Simulation summary

formula  space group  theory  result
YCoPdGe<sub>2</sub>  I-4m2  r2SCAN  nearest neighbours (Co–Ge) 2.43 Å; nearest neighbours (Pd–Ge) 2.43 Å; nearest neighbours (Y–Ge) 3.17 Å
Sr<sub>2</sub>Mg<sub>2</sub>Au  C2/c  r2SCAN  shear modulus 10.8 GPa; Young's modulus 28.7 GPa; Poisson ratio 0.34; density 4.54 g/cm³; hydrostatic bulk modulus 27.9 GPa; universal anisotropy index 2.3